Simulation summary

Formula	Space group	Case	Method	Specific surface energy [J/m²]
CdMnSe2	R3m	(11-20) face, 8.6 Å thick layer	MACE-MPA-0+D3(BJ) (machine-learned potential)	0.55